Calculated properties

Within ωB97X-D3(BJ), gaseous NbI (name: niobium monoiodide) is found to have a zero-point vibrational energy of 0.015 eV and a harm. freq. of 242 cm-1.

Within ωB97X-D3(BJ), gaseous ZrCl4(NHMe2) (name: tetrachloro(dimethylamine)zirconium) is found to have a zero-point vibrational energy of 2.769 eV.

gaseous InEt2⁺ (singlet, cation of: diethylindium) was studied in ωB97X-D3(BJ), where its zero-point vibrational energy equals 3.557 eV.

gaseous SbH2(NMe2)⁺ (doublet, cation of: (dimethylamido)dihydridoantimony) was studied in ωB97X-D3(BJ), where its zero-point vibrational energy equals 2.589 eV.

gaseous Al(C5Me5)Me⁻ (singlet, rearranged, anion of: methyl(pentamethylcyclopentadienyl)aluminium) was studied in ωB97X-D3(BJ), where its zero-point vibrational energy equals 6.951 eV.

Within ωB97X-D3(BJ), gaseous AlCl2(SMe)⁻ (doublet, anion of: dichloro(methanethiolato)aluminium) is found to have a zero-point vibrational energy of 1.144 eV, a lowest vibrational frequency in the harmonic approximation of 63 cm-1 and a highest normal-mode frequency (harmonic) of 3145 cm-1.

gaseous BMe(OH2) (name: aqua(methyl)boron) was studied in ωB97X-D3(BJ), where its zero-point vibrational energy equals 1.607 eV, its lowest vibrational frequency in the harmonic approximation equals 46 cm-1 and its highest normal-mode frequency (harmonic) equals 3911 cm-1.

gaseous Si(CH2SiMe3)Cl3 (name: trichloro(trimethylsilylmethyl)silane) was studied in ωB97X-D3(BJ), where its zero-point vibrational energy equals 3.963 eV.

Within ωB97X-D3(BJ), gaseous ZnHBr⁺ (doublet, cation of: bromohydridozinc) is found to have a zero-point vibrational energy of 0.179 eV.

Within ωB97X-D3(BJ), gaseous GeMe2(iPr)⁻ (singlet, anion of: isopropyldimethylgermanium) is found to have a zero-point vibrational energy of 4.463 eV.

Within ωB97X-D3(BJ), gaseous HfCp(NMe2)⁻ (doublet, anion of: (cyclopentadienyl)(dimethylamido)hafnium) is found to have a zero-point vibrational energy of 4.436 eV.

Within ωB97X-D3(BJ), gaseous Ti(vinyl)Cl3⁻ (doublet, anion of: trichloro(vinyl)titanium) is found to have a zero-point vibrational energy of 1.204 eV.

gaseous CF3CF2CHF2 (name: 1,1,1,2,2,3,3-heptafluoropropane) was studied in ωB97X-D3(BJ), where its zero-point vibrational energy equals 1.376 eV.

gaseous MoH(CO) (name: carbonylhydridomolybdenum) was studied in ωB97X-D3(BJ), where its zero-point vibrational energy equals 0.318 eV, its lowest vibrational frequency in the harmonic approximation equals 130 cm-1 and its highest normal-mode frequency (harmonic) equals 2153 cm-1.

Within ωB97X-D3(BJ), gaseous TeO2F2⁻ (doublet, anion of: difluorodioxotellurium) is found to have a zero-point vibrational energy of 0.229 eV, a lowest vibrational frequency in the harmonic approximation of 110 cm-1 and a highest normal-mode frequency (harmonic) of 843 cm-1.

Within ωB97X-D3(BJ), gaseous SiF2(NCO)⁻ (singlet, anion of: difluoro(isocyanato)silicon) is found to have a zero-point vibrational energy of 0.496 eV, a lowest vibrational frequency in the harmonic approximation of 37 cm-1 and a highest normal-mode frequency (harmonic) of 2332 cm-1.

Within ωB97X-D3(BJ), gaseous SiMe⁻ (triplet, anion of: methylsilicon) is found to have a zero-point vibrational energy of 0.942 eV, a lowest vibrational frequency in the harmonic approximation of 586 cm-1 and a highest normal-mode frequency (harmonic) of 3061 cm-1.

Within ωB97X-D3(BJ), gaseous Fe(CO)2(NO)⁺ (triplet, cation of: dicarbonyl(nitrosyl)iron) is found to have a zero-point vibrational energy of 0.601 eV, a lowest vibrational frequency in the harmonic approximation of 58 cm-1 and a highest normal-mode frequency (harmonic) of 2322 cm-1.

Within ωB97X-D3(BJ), gaseous Rh(iPr-amd)⁺ (doublet, cation of: (N,N'-diisopropylacetamidinato)rhodium) is found to have a zero-point vibrational energy of 6.667 eV.

gaseous La(tBu)Cl2⁻ (doublet, anion of: (tert-butyl)dichlorolanthanum) was studied in ωB97X-D3(BJ), where its zero-point vibrational energy equals 3.277 eV.

Within ωB97X-D3(BJ), gaseous MoHCl3 (name: trichlorohydridomolybdenum) is found to have a zero-point vibrational energy of 0.289 eV, a lowest vibrational frequency in the harmonic approximation of 92 cm-1 and a highest normal-mode frequency (harmonic) of 2069 cm-1.

gaseous YBr⁻ (doublet, anion of: yttrium monobromide) was studied in ωB97X-D3(BJ), where its zero-point vibrational energy equals 0.013 eV and its harm. freq. equals 215 cm-1.

gaseous Mo(CO)5(PF3) (name: pentacarbonyl(trifluorophosphine)molybdenum) was studied in ωB97X-D3(BJ), where its zero-point vibrational energy equals 1.432 eV.

gaseous RuF⁺ (quintet, cation of: ruthenium monofluoride) was studied in ωB97X-D3(BJ), where its zero-point vibrational energy equals 0.044 eV and its harm. freq. equals 715 cm-1.

gaseous NCl (name: nitrogen monochloride) was studied in ωB97X-D3(BJ), where its zero-point vibrational energy equals 0.054 eV and its harm. freq. equals 870 cm-1.

gaseous TiCl(OH)3⁺ (doublet, cation of: chlorotrihydroxotitanium) was studied in ωB97X-D3(BJ), where its zero-point vibrational energy equals 1.091 eV, its lowest vibrational frequency in the harmonic approximation equals 106 cm-1 and its highest normal-mode frequency (harmonic) equals 3877 cm-1.

Within ωB97X-D3(BJ), gaseous Te(NMe2)(OH)⁻ (doublet, anion of: (dimethylamido)(hydroxo)tellurium) is found to have a zero-point vibrational energy of 2.530 eV.

gaseous In(Me-amd) (name: (N,N'-dimethylacetamidinato)indium) was studied in ωB97X-D3(BJ), where its zero-point vibrational energy equals 3.560 eV.

gaseous benzotriazole⁺ (doublet, cation of: benzotriazole) was studied in ωB97X-D3(BJ), where its zero-point vibrational energy equals 2.882 eV.

Within ωB97X-D3(BJ), gaseous GeMeI (name: iodo(methyl)germanium) is found to have a zero-point vibrational energy of 0.990 eV, a lowest vibrational frequency in the harmonic approximation of 102 cm-1 and a highest normal-mode frequency (harmonic) of 3150 cm-1.

gaseous ZrHF2⁻ (singlet, anion of: difluorohydridozirconium) was studied in ωB97X-D3(BJ), where its zero-point vibrational energy equals 0.206 eV.

gaseous AsBr (name: arsenic monobromide) was studied in ωB97X-D3(BJ), where its zero-point vibrational energy equals 0.020 eV and its harm. freq. equals 329 cm-1.